{"formula": "YSc2Te4", "case": "(001)-cut slab, approximately 13 Å thick, indexed in the unit cell of the ordered structure", "xc": "DFT-HSE06", "work function [eV]": 4.7}
{"formula": "RuNi5Al6 (010) surface", "sg": "Cmmm", "case": "18.4 Å thin film", "xc": "DFT-r2SCAN", "calculated band gap [eV]": 0.0}
{"formula": "WTiSi2C4 (11-20) surface", "sg": "P3m1", "case": "6.3 Å thin film", "xc": "HSE12s", "calculated band gap [eV]": 0.5}
{"formula": "Ag4Zn", "sg": "C2/m", "xc": "DFT-r2SCAN", "volume [Å³ per atom]": 17}
{"formula": "AgCd2GaS2Se2", "sg": "Cm", "case": "Cl substituting for Se (next to 3 Cd and 1 Ga), 1 in 8", "xc": "DFT-PBEsol", "substitution energy [eV]": -0.1}
{"formula": "Fe2Si3Ge5As3P5", "sg": "P1", "xc": "DFT-PBEsol", "energy of formation [eV per atom]": -0.2}
{"formula": "Ba2LaRuO6", "sg": "R-3", "case": "Se_O, substitution level 1/18", "xc": "DFT-PBEsol", "remark": "not the ground state", "net spin moment of the cell [μB]": 8.958, "largest spin moment on one atom [μB]": 1.644}
{"formula": "MgHgS2", "sg": "Cm", "xc": "DFT-PBEsol", "energy of formation [eV per atom]": -0.8}